Calculations on MoCrN₂ (space group P3̄m1, No. 164) (P3̄m1 atomic arrangement with 25% mixed pairs) with DFT (r2SCAN) (remark: doubtful: the cells may differ in a second way, such as a distortion that only some of them made, so their differences needn't come from the stated change) yield a density of states within about 0.4 eV of the Fermi level of 0.619 states/eV per atom.
Calculations on LaRu4P12 (space group Im-3) (-0.5% uniaxial strain along [001]) with DFT-PBEsol yield a density of states within about 0.4 eV of the Fermi level of 0.204 states/eV per atom, an energy relative to the unstrained cell of 0.303 meV/atom and a uniaxial stress, positive in tension of -1.296 GPa.
With DFT-PBEsol, we obtain for PdCoW₈Si₂ (space group P422, No. 89) a density of states within about 0.4 eV of the Fermi level of 0.526 states/eV per atom.
With DFT-PBE, we obtain for B5AlSb6 (space group P3m1) a density of states within about 0.4 eV of the Fermi level of 0.102 states/eV per atom.
With DFT (r2SCAN), we obtain for Mo₂WTaSi₈ (space group Pmmm, No. 47) (+1.5% biaxial (100) strain at constant perpendicular cell length) a density of states within about 0.4 eV of the Fermi level of 0.205 states/eV per atom, an energy relative to the unstrained cell of 9.674 meV/atom and a mean in-plane stress, positive in tension of 7.427 GPa.
With DFT-PBEsol, we obtain for Sn₃CuAu₂ (space group R3̄c, No. 167) (under 1.5 GPa) (remark: doubtful: the average over energy may be far from the value at the Fermi level itself, and can even change the other way) a density of states within about 0.4 eV of the Fermi level of 0.344 states/eV per atom.
With GFN1-xTB (tight binding), we obtain for TaSi₅Ge₆ (space group C2, No. 5) a density of states within about 0.4 eV of the Fermi level of 0.611 states/eV per atom.
Calculations on Nb2Mo2SSe7 (space group P3m1) with GFN1-xTB (tight binding) yield a density of states within about 0.4 eV of the Fermi level of 0.521 states/eV per atom.
With DFT-PBE, we obtain for Mn₃CrO₈ (space group C2/m, No. 12) (ε_[001] = -0.8%, uniaxial) a density of states within about 0.4 eV of the Fermi level of 0.290 states/eV per atom, a spin polarisation near the Fermi level of -44.57 %, a largest spin moment on one atom of 2.528 μB, an energy relative to the unstrained cell of 0.203 meV/atom and a uniaxial stress, positive in tension of -0.359 GPa.
With DFT (r2SCAN), we obtain for TaNbCN (space group P-6) (-0.75% biaxial strain in the (11-20) plane) a density of states within about 0.4 eV of the Fermi level of 0.336 states/eV per atom.
Calculations on MoW₂VS₈ (space group P6̄m2, No. 187) with DFT (LDA) yield a density of states within about 0.4 eV of the Fermi level of 0.207 states/eV per atom and a largest spin moment on one atom of 0.002 μB.
With DFT-PBEsol, we obtain for Co₂TaTiSi₂ (space group Pmn2₁, No. 31) (ε_[001] = +1.5%, uniaxial) a density of states within about 0.4 eV of the Fermi level of 0.652 states/eV per atom, an energy relative to the unstrained cell of 2.483 meV/atom and a uniaxial stress, positive in tension of 4.121 GPa.
With DFT (r2SCAN), we obtain for In₃B₅As₈ (space group Pm, No. 6) a density of states within about 0.4 eV of the Fermi level of 0.230 states/eV per atom.
Calculations on SnPt3SSe7 (space group P3m1) (+2.4% biaxial strain in the (0001) plane, other dimensions held) with r²SCAN+rVV10 yield a density of states within about 0.4 eV of the Fermi level of 0.174 states/eV per atom.
Calculations on ordered Ta₀.₅Nb₀.₅Al₃ (space group C2/m, No. 12) (ε_biax = +1.2% in the (001) plane) with DFT-PBEsol yield a density of states within about 0.4 eV of the Fermi level of 0.175 states/eV per atom, an energy relative to the unstrained cell of 3.820 meV/atom and a mean in-plane stress, positive in tension of 3.315 GPa.
Calculations on CuInS (space group Pma2, No. 28) with r²SCAN+rVV10 (remark: doubtful: it relaxed to a cell whose proportions differ from the given one's by over 8%) yield a density of states within about 0.4 eV of the Fermi level of 0.171 states/eV per atom.